DFT results

| Compound | Space group | Case | Theory | Result |
|---|---|---|---|---|
| TiPdAl | P63/mmc | (10-10) surface, ending in PdAl over 2 Ti | DFT (r2SCAN) | mean specific surface energy 2.07 J/m²; average of the principal surface stresses (mean of both faces, tension positive) 3.3 N/m |
| (100)-oriented Y<sub>3</sub>Pd<sub>20</sub>P<sub>6</sub> surface | Fm-3m, cubic | top layer half a plane of Pd, then 4 Pd and P and, on the other side, top layer half a plane of Pd, then YPd<sub>4</sub>P<sub>4</sub> | DFT (r2SCAN) | mean specific surface energy 1.52 J/m²; average of the principal surface stresses (mean of both faces, tension positive) 2.0 N/m |
| (001)-oriented Tb<sub>2</sub>CoGa<sub>8</sub> surface | P4/mmm, tetragonal | top layer TbGa, then 2 Ga and, on the other side, top layer 2 Ga, then TbGa | DFT (r2SCAN) | mean specific surface energy 1.03 J/m²; average of the principal surface stresses (mean of both faces, tension positive) 2.0 N/m |
| Hg4Te3S | P-4m2 | (001) surface, ending in half a plane of Hg over S and, on the other side, ending in half a plane of Hg over Te, Hg, Te, Hg and Te | r²SCAN+rVV10 | mean specific surface energy 0.24 J/m²; average of the principal surface stresses (mean of both faces, tension positive) 0.1 N/m |
| (10-10)-oriented La<sub>3</sub>NiAlS<sub>7</sub> surface | P6<sub>3</sub>, hexagonal | top layer S, then 2 Ni and, on the other side, top layer S, then LaS | DFT (r2SCAN) | mean specific surface energy 0.80 J/m²; filled surface-state level above E<sub>v</sub> 0.47 eV; depth of empty surface states below the conduction band minimum 0.26 eV; average of the principal surface stresses (mean of both faces, tension positive) 0.2 N/m |
| (001)-oriented CaIrSi<sub>3</sub> surface | I4mm, tetragonal | top layer Ca, then Si and, on the other side, top layer Ir, then 2 Si | DFT (r2SCAN) | mean specific surface energy 1.57 J/m²; average of the principal surface stresses (mean of both faces, tension positive) 1.1 N/m |
| (0001)-oriented Co<sub>5</sub>Ni surface | P-62m, hexagonal | top layer Co<sub>2</sub>Ni, then 3 Co and, on the other side, top layer 3 Co, then Co<sub>2</sub>Ni | DFT (r2SCAN) | mean specific surface energy 2.27 J/m²; average of the principal surface stresses (mean of both faces, tension positive) 2.2 N/m |
| ZnSnSbAs | Cc | (110) surface, ending in Zn over As and, on the other side, ending in Sb over Zn | r²SCAN+rVV10 | mean specific surface energy 0.73 J/m²; average of the principal surface stresses (mean of both faces, tension positive) 1.2 N/m |
| Ba2Ir3O9 | I23 | (110) surface, ending in O over Ir and, on the other side, ending in O over O | DFT (r2SCAN) | mean specific surface energy 1.08 J/m²; average of the principal surface stresses (mean of both faces, tension positive) 0.1 N/m |
| (100)-oriented Mg<sub>3</sub>Mo<sub>2</sub>Al<sub>18</sub> surface | Fd-3m, cubic | top layer 4 Al, then Al and, on the other side, top layer 2 Al, then MgAl<sub>4</sub> | DFT (r2SCAN) | mean specific surface energy 1.19 J/m²; average of the principal surface stresses (mean of both faces, tension positive) 2.4 N/m |
| (011)-oriented MgAg<sub>3</sub>Zn<sub>4</sub> surface | Immm, orthorhombic | top layer Zn, then Ag | DFT (r2SCAN) | mean specific surface energy 1.10 J/m²; average of the principal surface stresses (mean of both faces, tension positive) 0.8 N/m |
| Cu2MgSiTe3S | Cm | (11-1) surface, ending in Cu over Te and, on the other side, ending in Te over Si | r²SCAN+rVV10 | mean specific surface energy 0.60 J/m²; depth of empty surface states below the conduction band minimum 0.29 eV; average of the principal surface stresses (mean of both faces, tension positive) 0.6 N/m |
| (0001)-oriented hexagonal tricobalt nitride surface | - | top layer N, then 3 Co and, on the other side, top layer 3 Co, then N | DFT (r2SCAN) | mean specific surface energy 1.89 J/m²; average of the principal surface stresses (mean of both faces, tension positive) 2.0 N/m |
| (101)-oriented Ag<sub>2</sub>CuAsS<sub>4</sub> surface | I-4, tetragonal | top layer half a plane of Ag, then S and Cu and, on the other side, top layer half a plane of Ag, then S | DFT (r2SCAN) | mean specific surface energy 0.30 J/m²; average of the principal surface stresses (mean of both faces, tension positive) -0.4 N/m |
| (0001)-oriented AlB2-type molybdenum diboride surface | - | top layer Mo, then 2 B and, on the other side, top layer 2 B, then Mo | DFT (r2SCAN) | mean specific surface energy 2.32 J/m²; average of the principal surface stresses (mean of both faces, tension positive) -1.9 N/m |
| (10-11)-oriented Mn<sub>3</sub>Sn<sub>2</sub>Ge surface | P6/mmm, hexagonal | top layer 2 Mn, then Sn and, on the other side, top layer Sn, then MnGe | DFT (r2SCAN) | mean specific surface energy 1.16 J/m²; average of the principal surface stresses (mean of both faces, tension positive) 0.1 N/m |
| MnIr2 | Cm | (001) surface, ending in Ir over Mn and, on the other side, ending in Ir over Ir and Mn | DFT (r2SCAN) | mean specific surface energy 2.49 J/m²; average of the principal surface stresses (mean of both faces, tension positive) 2.9 N/m |
| LuCoC | P42/mmc | (001) surface, ending in half a plane of Lu over CoC | DFT (r2SCAN) | mean specific surface energy 2.39 J/m²; average of the principal surface stresses (mean of both faces, tension positive) 0.4 N/m |
| Ba2YbCu3O7 | Pmmm | (011) surface, ending in half a plane of Ba over Cu and, on the other side, ending in half a plane of Ba over O | DFT (r2SCAN) | mean specific surface energy 1.13 J/m²; average of the principal surface stresses (mean of both faces, tension positive) 1.7 N/m |
| (0001)-oriented Sr<sub>3</sub>Ag<sub>2</sub>Al<sub>7</sub> surface | R-3m, rhombohedral | top layer Al, then Sr and, on the other side, top layer Sr, then 3 Al | DFT (r2SCAN) | mean specific surface energy 0.84 J/m²; average of the principal surface stresses (mean of both faces, tension positive) 1.5 N/m |
| (100)-oriented Mn<sub>2</sub>FeSi surface | F-43m, cubic | top layer MnFe, then MnSi and, on the other side, top layer MnSi, then MnFe | DFT (r2SCAN) | mean specific surface energy 2.13 J/m²; average of the principal surface stresses (mean of both faces, tension positive) 3.2 N/m |
| (11-20)-oriented Zr<sub>3</sub>Pd<sub>2</sub>PtIn<sub>3</sub> surface | P-62m, hexagonal | top layer half a plane of In, then Pd<sub>2</sub>Pt and, on the other side, top layer half a plane of In, then In | DFT (r2SCAN) | mean specific surface energy 1.80 J/m²; average of the principal surface stresses (mean of both faces, tension positive) 2.7 N/m |
| La2NiO3F2 | Cccm | (110) surface, ending in La over F and, on the other side, ending in F over Ni | r²SCAN+U | mean specific surface energy 1.11 J/m²; filled surface-state level above E<sub>v</sub> 0.49 eV; depth of empty surface states below the conduction band minimum 0.58 eV; average of the principal surface stresses (mean of both faces, tension positive) 0.3 N/m |
| (102)-oriented ordered Ba<sub>0.8</sub>Sr<sub>0.2</sub>SnO<sub>3</sub> surface | P4/mmm, tetragonal | top layer SrO, then SnO<sub>2</sub> and, on the other side, top layer SnO<sub>2</sub>, then BaO, SnO<sub>2</sub>, BaO, SnO<sub>2</sub>, BaO, SnO<sub>2</sub> and BaO | DFT (r2SCAN) | mean specific surface energy 1.59 J/m²; average of the principal surface stresses (mean of both faces, tension positive) 0.3 N/m |